Simulation summary

Task: estimate the DFT-r2SCAN result for one helium atom introduced into the amorphous Ta36Si14N50 structure (average over structural realizations) (remark: not checked against measurements; a cell of the glass isn't fully settled; the glass itself settled at a site, which makes this unsure; a most stable site has a host atom moved to another place, and a lower one may have been missed; a learned potential made the glass).
Answer: zero-point correction to the solution energy at the most stable site (from He gas) 0.07 eV